Crystal, Symmetry, Case, Functional, Remark, Result
MgTiPd, "P4/nmm, No. 129", "Ta incorporated on the Ti sublattice (Ta_Ti), 1-in-8 replacement", HSE06 hybrid DFT, -, N(E) within ~0.4 eV of E_F 0.435 states/eV per atom
W10GeSi5, "C2, No. 5", "Al incorporated on the Si sublattice (Al_Si) (next to 2 Ge and 8 W), 1-in-10 replacement", HISS, -, N(E) within ~0.4 eV of E_F 0.386 states/eV per atom
TiNi2Si3, "I4/mmm, No. 139", "Cu incorporated on the Ni sublattice (Cu_Ni) (5-fold site), 1-in-16 replacement", HSE06 hybrid DFT, -, N(E) within ~0.4 eV of E_F 0.318 states/eV per atom
Ti2Rh5Si, "Pbam, No. 55", "neutral vacant Ti site (Va_Ti), 32-atom host supercell", optB88-vdW, -, N(E) within ~0.4 eV of E_F 0.559 states/eV per atom
SrInAlGe2, P3m1, "Ga substituting for Al, 1 in 9", r2SCAN meta-GGA, -, N(E) within ~0.4 eV of E_F 0.108 states/eV per atom
LiZrMn2Se6, P-3m1, "neutral Zr-on-Se antisite (next to 3 Li and 3 Mn), 30-atom cell", rVV10, -, N(E) within ~0.4 eV of E_F 0.518 states/eV per atom; DOS spin polarization near E_F 12.69 %; net spin magnetisation per cell 20.31 μ_B; max. atomic spin moment m_s 3.548 μ_B
Cu9CoSb2, "P-3m1, No. 164", -, GGA-PBEsol, doubtful, N(E) within ~0.4 eV of E_F 0.585 states/eV per atom; mixing energy relative to Cu3Sb and Cu3Co in the Pm-3m structure 41.82 meV atom⁻¹
Hf4MoC3N2, "R-3m, No. 166", -, HSE06 hybrid DFT, -, N(E) within ~0.4 eV of E_F 0.193 states/eV per atom
rhombohedral nickel carbide, -, "Al incorporated on the Ni sublattice (Al_Ni), dopant: Al, 16.7%", AM05, -, N(E) within ~0.4 eV of E_F 0.392 states/eV per atom
Y3Ag2Al7, "C2/m, No. 12", "Ga incorporated on the Al sublattice (Ga_Al) (6-fold site), 1-in-21 replacement", HSE06 hybrid DFT, -, N(E) within ~0.4 eV of E_F 0.288 states/eV per atom
La4Ni3O8, I4/mmm, "C substituting for O (site 1 of 3), 1 in 16", HSE06 hybrid DFT, -, N(E) within ~0.4 eV of E_F 0.041 states/eV per atom; DOS spin polarization near E_F 95.22 %; net spin magnetisation per cell 6 μ_B; max. atomic spin moment m_s 0.994 μ_B
SnGe3, I-42d, "neutral Ge vacancy (next to 2 Ge and 2 Sn), 32-atom cell", r2SCAN meta-GGA, -, N(E) within ~0.4 eV of E_F 0.187 states/eV per atom
Nb4SbSe8, "F-43m, No. 216", -, r2SCAN meta-GGA, -, N(E) within ~0.4 eV of E_F 0.646 states/eV per atom
YRuP, P-62m, -, HSE06 hybrid DFT, -, N(E) within ~0.4 eV of E_F 0.215 states/eV per atom
Mg2CrMn3S8, "R-3m, No. 166", "As incorporated on the S sublattice (As_S) (next to 1 Mg and 3 Mn), 1-in-16 replacement", DFT-LDA, -, N(E) within ~0.4 eV of E_F 0.355 states/eV per atom; DOS spin polarization near E_F 72.99 %; net spin magnetisation per cell 28.99 μ_B; max. atomic spin moment m_s 4.142 μ_B
Ca2Pt4CuGe3, P-4m2, "neutral Pt vacancy (site 3 of 3), 30-atom cell", BEEF-vdW, -, N(E) within ~0.4 eV of E_F 0.486 states/eV per atom
MgScIr4Ga2, "P4/mmm, No. 123", -, r2SCAN meta-GGA, -, N(E) within ~0.4 eV of E_F 0.178 states/eV per atom
RuCoCu2, "P4/mmm, No. 123", "Pt incorporated on the Co sublattice (Pt_Co), 1-in-9 replacement", r2SCAN meta-GGA, -, N(E) within ~0.4 eV of E_F 0.742 states/eV per atom; DOS spin polarization near E_F -15.82 %; net spin magnetisation per cell 28.16 μ_B; max. atomic spin moment m_s 2.069 μ_B
GdIr2, "Fd-3m, No. 227", "Zr incorporated on the Gd sublattice (Zr_Gd), 1-in-8 replacement", r2SCAN meta-GGA, -, N(E) within ~0.4 eV of E_F 0.702 states/eV per atom; DOS spin polarization near E_F 8.47 %; net spin magnetisation per cell 49.48 μ_B; max. atomic spin moment m_s 6.843 μ_B
VPdNi6, "P4/mmm, No. 123", "neutral vacant Pd site (Va_Pd), 32-atom host supercell", GGA-PBEsol, -, N(E) within ~0.4 eV of E_F 1.286 states/eV per atom; DOS spin polarization near E_F -16.10 %; net spin magnetisation per cell 3.688 μ_B; max. atomic spin moment m_s 0.291 μ_B
Ca6As3O2, "Fmmm, No. 69", "Sb incorporated on the As sublattice (Sb_As) (8-fold site), 1-in-9 replacement", HISS, -, N(E) within ~0.4 eV of E_F 0.458 states/eV per atom
Y5Ge3O, "P63/mcm, No. 193", "La incorporated on the Y sublattice (La_Y) (8-fold site), 1-in-20 replacement", GGA-PBEsol, -, N(E) within ~0.4 eV of E_F 0.411 states/eV per atom
MgLa2Al, "P4/mmm, No. 123", "Si incorporated on the Al sublattice (Si_Al), 1-in-8 replacement", rev-vdW-DF2, -, N(E) within ~0.4 eV of E_F 0.896 states/eV per atom
Ti4InN, "P21/m, No. 11", "Cd incorporated on the In sublattice (Cd_In), 1-in-4 replacement", HSE06 hybrid DFT, -, N(E) within ~0.4 eV of E_F 0.547 states/eV per atom
tetragonal SRO, "I4/mcm, No. 140", "Al incorporated on the Ru sublattice (Al_Ru), dopant: Al, 12.5%", PBEsol+SOC, -, N(E) within ~0.4 eV of E_F 0.493 states/eV per atom; net spin magnetisation per cell 12.2 μ_B; max. atomic spin moment m_s 1.262 μ_B; maximum absolute local orbital moment 0.031 μ_B
YNi4Sn6, I-42m, -, DFT-LDA, -, N(E) within ~0.4 eV of E_F 0.570 states/eV per atom
güggenite (MgCu2O3), -, "Bi incorporated on the Cu sublattice (Bi_Cu), dopant: Bi, 25%", optB88-vdW, -, N(E) within ~0.4 eV of E_F 0.360 states/eV per atom
Cr2Rh, "Fd-3m, No. 227", "Au incorporated on the Rh sublattice (Au_Rh), 1-in-8 replacement", HSE06 hybrid DFT, doubtful: the cell isn't fully relaxed, N(E) within ~0.4 eV of E_F 0.548 states/eV per atom
V12Pt3As, "Pmmm, No. 47", -, r²SCAN+SOC, "doubtful: the average over energy may be far from the value at the Fermi level itself, and can even change the other way", N(E) within ~0.4 eV of E_F 1.030 states/eV per atom
CaCu2Al2, "P4/nmm, No. 129", -, r²SCAN-L, -, N(E) within ~0.4 eV of E_F 0.463 states/eV per atom
Cu3BiO4, "Pm-3n, No. 223", "Cl incorporated on the O sublattice (Cl_O), 1-in-16 replacement", SOGGA11, -, N(E) within ~0.4 eV of E_F 0.446 states/eV per atom
Ti3AuN, "Cmcm, No. 63", -, vdW-DF, -, N(E) within ~0.4 eV of E_F 0.795 states/eV per atom